Compound, Case, Functional, Remark, Result
dissociative attachment process e + InCl2(NiPr2) → Cl⁻ + InCl(NiPr2) in the gas phase, -, r²SCAN-D4//ωB97X-D3(BJ), not checked against measurements, 0 K thermochemical threshold energy 0.05 eV
vapor-phase conversion of Rh(CH2CHCH2)(CO)2 into RhH(CH2CHCH2)(NH2)(CO)2 via NH3 oxidative addition, -, ωB97X-D3(BJ), -, "activation entropy at 298 K and 1 bar relative to the separated reactants on the singlet surface -148.9 J/(mol K); ΔZPE‡ (singlet, relative to separated reactants) -2.3 kJ mol⁻¹"
reaction Ru(EtCp)(dmpd)* → Ru(dmpd)* + (EtCp)* on Ru(0001) precovered with 7.5 O per nm², "1.59 nm² cell, dmpd: 2,4-dimethylpentadienyl", harmonic transition-state theory on optB88-vdW//rev-vdW-DF2, "the same calculation in rev-vdW-DF2 missed its lab check on clean surfaces' barriers; any barrier to entering the layer is left out; DFT didn't follow the whole path; may be too fast, as any rise to the separated fragments isn't counted", "base-10 logarithm of the reaction probability per incident gas molecule at 300 °C, if not blocked by the layer -2.9"
3C-gallium monophosphide, "Ga self-interstitial (Ga_{i}), in its lowest form at each charge", HSE, not checked against measurements, "ΔV_rel (q = +1, EF = EV) 19.2 Å³; relaxation volume in charge state +1 with the Fermi level at the conduction band minimum 16.0 Å³; change in formation energy per unit tensile biaxial strain in the (001) plane for charge state +1 with the Fermi level at the valence band maximum -120 meV/%; slope of defect formation energy vs. tensile strain, uniaxial stress along [110], charge +1, Fermi level at the valence band edge -59 meV/%"
heavily F-doped ZnO (P6₃mc) at a doping level of 8.8×10²⁰ cm⁻³ (2.08% of O replaced), "periodic array of neutral dopants, at the undoped r2SCAN lattice, no spin-orbit coupling", HSE06 on r²SCAN geometries, not checked against measurements, "Fermi velocity relative to that of the undoped band, corrected for supercell zone folding 1.01; unfolded-band spectral weight at kF 99 %; F character of the band at the Fermi surface 0.7 %; Fermi-surface band character from the original atom on the dopant site, before substitution 1.1 %"
gaseous (SiMeCl2)2⁻, "doublet, anion of: 1,1,2,2-tetrachloro-1,2-dimethyldisilane", ωB97X-D3(BJ), -, minimum Hirshfeld atomic spin population ρs(Cl) 0.03; highest Hirshfeld spin population among the chlorine atoms 0.12
amorphous InGaZnO4 with one O atom replaced by N, "at an O site originally bonded to Zn at 1.91 Å, In at 2.09 Å, In at 2.18 Å, In at 2.27 Å, Fermi level at the conduction band minimum, against ½N2 and ½O2", HSE, "a learned potential made the glass; not checked against measurements, and a related check on crystals missed; a single hole may be bound too weakly; one site in one model", formation energy at charge 0 4.86 eV
the gas-phase dissociative electron attachment e⁻ + SiFI → SiI + F⁻, -, PBE0-D3(BJ)//ωB97X-D3(BJ), not checked against measurements, 0 K thermochemical threshold energy 2.71 eV
gaseous Bi(SH), name: (sulfanyl)bismuth, ωB97M-V//ωB97X-D3(BJ), -, Bi-centred 6p character of the orbital holding the additional electron in the structurally relaxed anion 97 %; excess-electron orbital RMS radius (optimised anion) 2.0 Å
Σ29 (520)[001] symmetric tilt grain boundary in CsCl-type IrAl, -, PBEsol + Landauer transport, the same calculation in r2SCAN missed its lab check on pure metals' clean boundaries, Sharvin-corrected specific resistance 8.85 fΩ m²; average electron reflection coefficient 74.6 %; G/A (Landauer) 0.08426 ×10¹⁵ S/m²
methyl-functionalized amorphous SiO2 (model of SiOCH) with 2.8 Si-CH3/nm² and 1.4 OH/nm², "reaction [C4H9O3P]H* + MoCl5 → [C4H9O3P]MoCl4* + HCl at a full inhibitor layer of butylphosphonic acid (bound by BuPO3H2 + OH* → PC4H10O3* + H2O; 0.7 per nm²), 1.45 nm² cell", optB88-vdW//r²SCAN+rVV10, not checked against measurements; one patch of a glass that a learned potential made; the slab may have a lower form, transition-state energy referenced to the reactants at infinite separation -0.62 eV; ΔE‡ (from the adsorbed state) 0.82 eV
pair of neutral Cl and Ti atoms in vacuum, "lowest electronic state found, classical scattering by the repulsive part of the potential, by centre-of-mass energy", scalar-relativistic ωB97M-V, not checked against measurements, momentum transfer cross-section σmt at a collision energy of 100 eV 3.30 Å²; momentum transfer cross-section σmt at a collision energy of 300 eV 1.94 Å²; momentum transfer cross-section σmt at a collision energy of 1000 eV 0.917 Å²; momentum transfer cross-section σmt at a collision energy of 3000 eV 0.407 Å²